We ran r2SCAN meta-GGA on N,H-codoped polar orthorhombic ZrO₂ (Pca2_1) with N on 1.56% and H on 1.56% of the anion sites (mechanically free, Zr₃₂O₆₂NH cell, monodomain, long axis as 1, polarization as 3, sign of P taken from the fluorite reference) (remark: not checked against measurements) and found that its elastic tensor component C11 is 359 GPa, its elastic tensor component C22 is 386 GPa, its elastic tensor component C33 is 384 GPa, its elastic tensor component C23 is 128 GPa, its elastic tensor component C13 is 106 GPa and its elastic tensor component C12 is 137 GPa.
When a free-standing 1.11 nm thick (001) film of NiSi in Pnma (16 atomic layers, both faces Si-terminated and cut 0.59 Å above the next Ni layer, with 5.9 H atoms/nm² adsorbed in an ordered layer on the top face) is calculated with PBEsol on rescaled r2SCAN geometries (remark: this method missed its lab check on elements' work functions), the mean work function φ (upper and lower surfaces) is 4.64 eV.
When one impact of a neutral 25 eV Ar atom on initially bare TiN(100), after 2.8 exchanges per nm² of N for 3 Cl (incident along the normal, aimed at a point 0.1 Å from the highest Ti atom, on a line that passes 0.10 Å from Ti at the top and 0.09 Å from N 1.9 Å below the top, slab at 0 K) is calculated with r2SCAN molecular dynamics (remark: not checked against measurements; one trajectory, not a mean), the number of substrate bonds left broken is 0.00.
When the band of the torsion of OH bonded to Si (mixed with the bend of SeH bonded to Hf; one mode per cell) at the reacting site after the step O-HfCl3* + H2Se → O-HfCl2(SeH)* + HCl (earlier: HfCl4 binds at O-H and loses Cl as HCl) on (101) surface of α-cristobalite SiO₂ with 4.9 Q³ silanols/nm² (in-plane cell area of 1.6 nm²) is calculated with rev-vdW-DF2 (remark: such values missed their lab check in r2SCAN+rVV10; the product may have lower forms; less sure, as it couples to atoms that were held), the harmonic frequency is 568 cm^-1.
When a Zn atom (bonded to 4 O at 1.95 to 2.03 Å) (the lower in coupling of 2 such) in amorphous In-Zn oxide (In:Zn = 1:2) (defect-free, quenched sample 6) is calculated with r2SCAN with semicore states (remark: such values missed their lab check; a learned potential made the glass; the sign means little, as η is near 1), the ⁶⁷Zn C_Q is -14.2 MHz.
We ran r2SCAN+rVV10 on a cluster of 3 tantalum atoms on the otherwise adsorbate-free (110) face of rutile TiO₂ (no chemical reaction with the support) (remark: this method missed its lab check; rests on an intact structure that is metastable against reacting with the surface; depends on the slab's thickness) and found that its ΔE(upright or heaped − flat-lying) is 1.48 eV.
We ran HSE06 hybrid DFT on Sb substitutional at the S site of freestanding single-layer 1T-PtS₂ and found that its lowest-energy charge state for a mid-gap Fermi level is -1 e, its highest stable charge state is 1 e and its most negative stable charge state is -1 e.
We ran rev-vdW-DF2 on an individual rhodium adatom on the surface of monolayer 1T-SnS₂ (remark: the same calculation in r2SCAN+rVV10 missed its lab check on barriers) and found that its adatom migration barrier for hopping in the most favourable direction is 1.615 eV.
When nitrogen on the oxygen site near the interface of a-Al₂O₃ on a-InGa₃Zn₂O₈ (5.2 Å into the amorphous Al2O3 from interface 1, at a site bonded to 4 Al, Fermi level at the VBM of amorphous InGa3Zn2O8, against N2 molecules and O2 molecules) is calculated with r2SCAN meta-GGA (remark: one site in one model; includes a wider rearrangement of the stack; not converged with the cell's size; not checked against measurements), the defect formation energy in charge state +5 is 2.53 eV and the defect formation energy in charge state +4 is 2.70 eV.
When single H atom on free-standing 1L h-BN with a 5-7-7-5 Stone–Wales defect (transition state for passage through the defect, whose two faces differ after relaxation, one taken as the upper) is calculated with HSE06-D3(BJ) on r2SCAN+rVV10 geometries (remark: the atom heals the defect), the net spin magnetic moment μs is 1 μ_B and the calculated band gap at Γ for a periodic sheet of 72 atoms is 2.10 eV.
When a Zn atom (bonded to 4 O; 2.79 Å from the defect) at an O vacancy with one H 3.5 Å away (charge -1; as H on metal; the missing O was bonded to 1 In and 3 Zn; the metals nearest to the vacant site are Zn at 1.5 Å, Zn at 2.0 Å, Zn at 2.1 Å, In at 2.1 Å and In at 3.5 Å) in non-crystalline In-Zn oxide of metal composition In:Zn = 1:3 is calculated with LAK on r2SCAN geometries (remark: such values missed their lab check; a learned potential made the glass; it may ionize in a larger cell; metals trap two of the electrons, and in HSE06 such forms are almost never as stable as charge +1), the ⁶⁷Zn C_Q is 31.1 MHz.
We ran BEEF-vdW on rescaled rev-vdW-DF2 geometries on N at a subsurface interstitial site of the Si/Ti-terminated TiSi(210) surface (axes b < c < a, the most weakly bound atom of an adsorbed layer of 5.1 N atoms/nm² (5 per cell), with the others left on the surface, most stable site 2.15 to 4.3 Å deep) (remark: the same calculation in rev-vdW-DF2 missed its lab check on pure metals) and found that its energy with respect to surface-adsorbed N is 1.08 eV.
We ran ωB97X-D3(BJ) on the gas-phase formation of GeCl₂(OH)₂ and HCl from GeCl₃OH and H₂O by protonolysis and found that its ΔS‡(298 K, 1 bar) relative to separated reactants on the singlet surface is -166.2 J/(mol K) and its ΔE_ZPE (singlet TS minus separated reactants) is 6.0 kJ/mol.
We ran r2SCAN+rVV10 on the reaction N-W(NtBu)2(NMe2)* + NH3 + NH3 → N-W(NtBu)2(NH2)* + HNMe2 + NH3 (co-reactant's ligand exchange; following N-H* + W(NtBu)2(NMe2)2 → N-W(NtBu)2(NMe2)* + HNMe2; the grafted W is bonded to one NH of the surface) on β-Si₃N₄(0001) terminated with 6.0 NH₂ and 6.0 NH groups per nm² (in-plane supercell area of 1.50 nm²) (remark: this method missed its lab check on barriers; a higher saddle may lie on the way) and found that its activation energy from the adsorbed state is 1.83 eV, its barrier height measured from the separated reactants is 1.07 eV and its reverse barrier height measured from the adsorbed product state is 0.83 eV.
When diffusion of the interstitial O along the coincidence interface of tetragonal MoSi2(110) with N-terminated wurtzite AlN(000-1) (commensurate 4:9 interface supercell, rotated 0.1°, AlN strained -2.8%/-3.1%) is calculated with DFT (PBEsol) (remark: the same calculation in r2SCAN missed its lab check; an idealized interface), the diffusion barrier along [1̄11] is 1.18 eV, the Em (in-plane, ⊥ [1̄11]) is 1.18 eV, the excess migration barrier over bulk for the easiest direction is 0.31 eV and the migration barrier in the easiest direction minus the bulk's, plus the segregation energy is -3.80 eV.
When hydrogen interstitial defect in amorphous In-Ga-Zn oxide of metal composition In:Ga:Zn = 1:3:2 is calculated with HISS + transition-state theory with r2SCAN prefactors (remark: a learned potential made the glass; the activation energy is too high, to judge by measurements), the σEa of the defect diffusion coefficient over samples, charge +1, 100 to 400 °C is 0.18 eV.
When the reaction Rh(CH2CHCH2)2(CH2CHCH)* → Rh(CH2CHCH2)2* + CH2CHCH* on Rh(100) is calculated with harmonic transition-state theory on r2SCAN+rVV10//rev-vdW-DF2 (remark: the same calculation in rev-vdW-DF2 missed its lab check on barriers; a bond is so stretched that an adsorbate may be little more than its pieces; the path may not begin at the reactant's pose), the log10(kf/s⁻¹) at 200 °C is 11.3, the log10(kf/s⁻¹) at 300 °C is 11.6 and the log10(kf/s⁻¹) at 400 °C is 11.9.
When a K dopant on a Si site (K_Si) in niobium disilicide (NbSi₂) in P6₂22 (chemical potentials bounded by the elemental phases or spontaneous vacancy formation, competing compounds not considered) is calculated with optB86b-vdW on r2SCAN geometries (remark: not checked against measurements), the heat of solution of bulk potassium at the Nb-rich limit is 5.09 eV and the heat of solution of bulk potassium at the Si-rich limit is 5.89 eV.
We ran HSE06 hybrid DFT on Ni on Sn's site in rutile SnO2 in P42/mnm (charge -1, spin 3/2, about D2h symmetry, nucleus: Ni with 6 O at 2.00 to 2.03 Å, part of the defect and with the most spin) (remark: not checked against measurements; the ground state is unsure) and found that its NQCC of ⁶¹Ni is -67.2 MHz and its quadrupole asymmetry parameter is 0.09.
When a Zn dopant on an Al site paired with a Hf dopant on an Al site (Zn_Al–Hf_Al) in alpha-aluminum oxide in R3̄c (charge -1, spin 1/2, about C1 symmetry, nucleus: Hf with 6 O at 1.96 to 2.20 Å, part of the defect and with the most spin) is calculated with r2SCAN on HSE06 geometries (remark: hardly checked against measurements for such a metal; the orbital term is left out, and may be large; the isotropic part lacks core polarization), the isotropic hyperfine coupling constant of ¹⁷⁷Hf is -77.6 MHz and the dipolar ¹⁷⁷Hf hyperfine coupling constant T (A∥ = a_iso + 2T) is -16.7 MHz.
When an O atom (bonded to 3 Ga; 2.96 Å from the defect) at an O vacancy holding two H (charge +2; as one H on metal and a hydroxyl; the missing O was bonded to 2 Ga and 1 Zn; nearest metals Ga at 1.8 Å, Ga at 1.9 Å, Zn at 3.2 Å, Ga at 3.4 Å and Ga at 3.5 Å) in amorphous Ga-Zn oxide (Ga:Zn = 2:1) is calculated with HSE06 on r2SCAN geometries (remark: such values missed their lab check; a learned potential made the glass), the ¹⁷O quadrupole coupling C_Q (eQV_zz/h) is 4.78 MHz.
When a Ga atom (bonded to 4 O; 3.94 Å from the defect) at interstitial H (charge -1; as a hydroxyl; nearest metals Zn at 2.5 Å, In at 2.6 Å, Zn at 2.9 Å, In at 2.9 Å and Zn at 3.4 Å) in In-Ga-Zn oxide (amorphous, 1:1:4 metal atomic ratio) is calculated with HSE06 on r2SCAN geometries (remark: such values missed their lab check; a learned potential made the glass; metals trap two of the electrons, and in HSE06 such forms are almost never as stable as charge +1; includes a lasting rearrangement of the glass), the ⁷¹Ga C_Q is -13.3 MHz.
We ran rev-vdW-DF2//r2SCAN+rVV10 on 4H-SiC(0001̄):H (1 ML H on the top C layer) after substitution of 12.2 H nm⁻² by I (surface area of 0.98 nm² per cell) (remark: a rebuilt layer, which a real surface needn't reach; on the hexagonally stacked one of this polytype's two terraces; r2SCAN+rVV10 missed its lab check on level shifts) and found that its vacuum level offset between the modified and unmodified surfaces (modified minus unmodified), referenced to the bulk-like region of the slab is 1.78 eV.
When Co(CH₃N(CH₃)CH₂CHN(CH₃)CH₃)Cl₂ on the Co/Si-terminated CoSi₂(110) surface is calculated with rev-vdW-DF2 (remark: this method missed its lab check; some starts fell apart, so it may be short-lived), the formation energy w.r.t. Co(s) + CH₄(g) + NH₃(g) + HCl(g) + H₂(g) is 2.97 eV.